Calculated properties

Crystal	Case	Theory	Remark	Outward E_kin of HfS2 after escape (estimate for 17.5 eV recoil) [eV]	Outward E_kin of HfS2 after escape (estimate for 24.65 eV recoil) [eV]
m-HfO2(-111), bare before treatment, with S on O sites at 5.3 nm⁻²	recoil ejection of HfS3 from the surface, whole-group outward normal kick of HfS3 (shared ligands counted), surface bonds 3 Hf-O + 5 S-Hf, Hf depth 1.44 Å below the highest atom, 1.31 nm² cell at 0 K	r²SCAN molecular dynamics	not checked against measurements	0.76	8.5